According to DFT (r2SCAN), Sc4BiSbN (Cmcm) has a site moments (N) of -0.03 μB.
At the r2SCAN+U level, Na4LiCe3O8 (R-3m) shows a site moments (Ce) of 0.33 μB.
At the r2SCAN+U level, EuAmZrTiO6 (F-43m) shows a site moments (Eu) of 6.81 μB, a site moments (Am) of 6.45 μB, a site moments (Zr) of 0.03 μB and a site moments (Ti) of 0.15 μB.
At the DFT (r2SCAN) level, TiCo2Rh (P4/mmm) shows a site moments (Ti) of -0.38 μB, a site moments (Co) of 1.72 μB and a site moments (Rh) of 0.08 μB.
At the DFT (r2SCAN) level, Ba4SnBi (I4_1/amd) shows a site moments (Ba) of 0.05 μB and a site moments (Sn) of -0.04 μB.
At the DFT (r2SCAN) level, Cu2MgO4 (Fd-3m) shows a site moments (Cu) of 1.04 μB and a site moments (O) of 0.45 μB.
At the r2SCAN+rVV10 level, K2AcUSe4 (P2/m) shows a site moments (U) of 2.69 μB.
At the r2SCAN+U level, CoFe3V2(PO4)6 (P1) shows a site moments (Co) of -3.01 μB.
According to r2SCAN+U+rVV10, Rb6Mn2CrCl12 (I4/mmm) has a site moments (Mn) of 4.48 μB and a site moments (Cr) of 3.52 μB.
At the DFT (r2SCAN) level, V6MnAl (Amm2) shows a site moments (Mn) of 1.82 μB.
At the DFT (r2SCAN) level, LaMgMnGe2 (I-4m2) shows a site moments (La) of -0.07 μB, a site moments (Mg) of -0.03 μB, a site moments (Mn) of 3.86 μB and a site moments (Ge) of -0.06 μB.
According to r2SCAN+rVV10, Rb4La3UTe8 (R-3m) has a site moments (U) of 2.83 μB.
At the r2SCAN+U level, K2NiPuO6 (I4/mmm) shows a site moments (Ni) of 1.11 μB and a site moments (Pu) of 1.20 μB.
At the DFT (r2SCAN) level, Ca2LaMg2 (Cmcm) shows a site moments (La) of 0.08 μB.
According to DFT (r2SCAN), Hf4CoGa (I422) has a site moments (Hf) of -0.06 μB and a site moments (Co) of 1.03 μB.
According to DFT (r2SCAN), BaMg2Ag (R3m) has a site moments (Ba) of 0.04 μB.